DFT results

orthorhombic Mg3YLu2Co2Au (Amm2) by DFT (LDA) → average DOS within approximately ±0.2 eV of the Fermi level 0.776 states/eV per atom